Simulation summary

tin-doped wurtzite ZnO (4.17% of the cation sites) with 4.17% compensating cation vacancies, relaxed lattice parameters and positions (zero stress), one Zn₄₄Sn₂O₄₈ SQS, no configurational averaging
functional: r2SCAN+rVV10
mean u parameter: 0.3930